Calculated properties

The reaction RuCp2 → C10H9Ru* + H* (by C-H scission, on the surface's metal atoms; RuCp2 = bis(cyclopentadienyl)ruthenium) at a full inhibitor layer of butylphosphonic acid (bound by BuPO3H2 → PC4H10O3* + ½ H2; 5.6 per nm²), less one molecule per cell, on pristine (100) surface of TiN (1.78 nm² cell, gas at 10 Pa) was studied in transition-state theory on optB88-vdW//r2SCAN+rVV10 (remark: not checked against measurements; from a constrained structure, not a true saddle; the final products' energy is unknown; with estimated vibrations), where its log₁₀ of the net reaction rate per surface site (s⁻¹) at 150 °C, side reactions ignored equals -53.7, its log₁₀ of the net reaction rate per surface site (s⁻¹) at 250 °C, side reactions ignored equals -43.4 and its log₁₀ of the net reaction rate per surface site (s⁻¹) at 350 °C, side reactions ignored equals -36.3.

The reaction MoCl5 → MoCl5* (between the inhibitors) at a full inhibitor layer of hexanethiol (bound by HexSH → C6H13S* + ½ H2; 6.1 per nm²), less one molecule per cell, on bare W(110) surface (1.48 nm² cell, gas at 10 Pa) was studied in transition-state theory on r2SCAN+rVV10 (remark: not checked against measurements; each molecule is taken to wait as the bound ion; from a constrained structure, not a true saddle; the adsorbed precursor is ionized, so this holds only at about one per cell; the inhibitors move aside, over an unknown barrier; the reference layer relaxed to a lower form; the top may be a constrained point on the way into the layer; with estimated vibrations), where its log₁₀ of the net reaction rate per surface site (s⁻¹) at 250 °C, side reactions ignored equals 1.3, its log₁₀ of the net reaction rate per surface site (s⁻¹) at 400 °C, side reactions ignored equals 3.2 and its log₁₀ of the net reaction rate per surface site (s⁻¹) at 550 °C, side reactions ignored equals 2.6.

Within transition-state theory on rev-vdW-DF2//r2SCAN+rVV10, the reaction O-H* + HfCl4 → O-HfCl3* + HCl at a full inhibitor layer of trimethoxy(propyl)silane (bound by Si(nPr)(OMe)3 + H* → SiC5H13O2* + CH4O; 2.3 per nm²), less one molecule per cell, on hydroxylated monoclinic ZrO2(-111) facet bearing 4.5 bridging OH groups per square nanometer (1.33 nm² cell, gas at 10 Pa) (remark: not checked against measurements; no saddle was found; the products lie above the transition state; with estimated vibrations) is found to have a log₁₀ of the net reaction rate per surface site (s⁻¹) at 150 °C, side reactions ignored of 4.0, a log₁₀ of the net reaction rate per surface site (s⁻¹) at 250 °C, side reactions ignored of 4.1 and a log₁₀ of the net reaction rate per surface site (s⁻¹) at 350 °C, side reactions ignored of 4.1.

Within transition-state theory on optB88-vdW//r2SCAN+rVV10, the reaction N-H* + MoO2Cl2 → N-MoO2Cl* + HCl at a full inhibitor layer of phenol (bound by phenol → C6H5O* + H*; 1.7 per nm²) on NH2/NH-terminated amorphous Si3N4 (4.3 NH2/nm², 4.3 NH/nm²) (1.16 nm² cell, gas at 10 Pa) (remark: not checked against measurements; its edge-sharing tetrahedra may be unusually reactive; one patch of a glass that a learned potential made; the slab has a lower form; with estimated vibrations) is found to have a log₁₀ of the net reaction rate per surface site (s⁻¹) at 250 °C, side reactions ignored of 1.0, a log₁₀ of the net reaction rate per surface site (s⁻¹) at 400 °C, side reactions ignored of 1.1 and a log₁₀ of the net reaction rate per surface site (s⁻¹) at 550 °C, side reactions ignored of 0.9.

Within transition-state theory on optB88-vdW//r2SCAN+rVV10, the reaction O-[C3H9Si]* + Mo(NMe2)4 → O-Mo(NMe2)3* + [C3H9Si]NMe2 (Mo(NMe2)4 = tetrakis(dimethylamido)molybdenum) at a full inhibitor layer of (dimethylamino)trimethylsilane (bound by SiMe3(NMe2) + H* → SiC3H9* + C2H7N; 2.8 per nm²), less one molecule per cell, on amorphous SiO2 surface with an OH density of 4.1 nm⁻² (1.45 nm² cell, gas at 10 Pa) (remark: not checked against measurements; from a constrained structure, not a true saddle; one patch of a glass that a learned potential made; the separated products may be too high; the slab has a lower form; with estimated vibrations) is found to have a log₁₀ of the net reaction rate per surface site (s⁻¹) at 150 °C, side reactions ignored of -24.2, a log₁₀ of the net reaction rate per surface site (s⁻¹) at 250 °C, side reactions ignored of -20.6 and a log₁₀ of the net reaction rate per surface site (s⁻¹) at 350 °C, side reactions ignored of -18.0.

Within transition-state theory on optB88-vdW//r2SCAN+rVV10, the reaction C3H4F3S* + H* → CF3C2H4SH at a full inhibitor layer of CF3C2H4SH (bound by CF3C2H4SH + OH* → C3H4SF3* + H2O; 2.7 per nm²) on amorphous Al2O3 surface with an OH density of 7.2 nm⁻² (1.11 nm² cell) (remark: r2SCAN+rVV10 missed its lab check on layers' densities and losses; one patch of a glass that a learned potential made; the loss may only thin the layer; the slab has a lower form) is found to have a log₁₀ of the net reaction rate per surface site (s⁻¹) at 150 °C, side reactions ignored of 4.4, a log₁₀ of the net reaction rate per surface site (s⁻¹) at 250 °C, side reactions ignored of 7.1, a log₁₀ of the net reaction rate per surface site (s⁻¹) at 350 °C, side reactions ignored of 8.9 and a log₁₀ of the net reaction rate per surface site (s⁻¹) at 450 °C, side reactions ignored of 10.2.

The reaction Ru(tmm)(CO)3 → Ru(tmm)(CO)2* + CO* (Ru(tmm)(CO)3 = tricarbonyl(trimethylenemethane)ruthenium) at a full inhibitor layer of trichloro(propyl)silane (bound by Si(nPr)Cl3 → SiC3H7Cl2* + Cl*; 2.0 per nm²), less one molecule per cell, on bare Cu(111) surface (1.48 nm² cell, gas at 10 Pa) was studied in transition-state theory on r2SCAN+rVV10 (remark: not checked against measurements; a higher saddle may lie on the way; the inhibitors move aside, over an unknown barrier; the product can fall back, so it assumes a further step that takes 1 s; with estimated vibrations), where its log₁₀ of the net reaction rate per surface site (s⁻¹) at 150 °C, side reactions ignored equals 2.0, its log₁₀ of the net reaction rate per surface site (s⁻¹) at 250 °C, side reactions ignored equals 0.4 and its log₁₀ of the net reaction rate per surface site (s⁻¹) at 350 °C, side reactions ignored equals -1.8.

The reaction O-H* + HfCp2Cl2 → O-Hf(C5H5)2Cl* + HCl (HfCp2Cl2 = dichlorobis(cyclopentadienyl)hafnium) at a full inhibitor layer of acetylacetone (enol) (bound by Hacac + OH* → C5H7O2* + H2O; 3.3 per nm²), less one molecule per cell, on amorphous HfO2 surface with an OH density of 6.7 nm⁻² (1.19 nm² cell, gas at 10 Pa) was studied in transition-state theory on rev-vdW-DF2//r2SCAN+rVV10 (remark: not checked against measurements; a higher saddle may lie on the way; a spectator ligand has slipped on or left its metal; from a constrained structure, not a true saddle; one patch of a glass that a learned potential made; the true top may be higher; with estimated vibrations), where its log₁₀ of the net reaction rate per surface site (s⁻¹) at 150 °C, side reactions ignored equals -33.0, its log₁₀ of the net reaction rate per surface site (s⁻¹) at 250 °C, side reactions ignored equals -26.8 and its log₁₀ of the net reaction rate per surface site (s⁻¹) at 350 °C, side reactions ignored equals -22.5.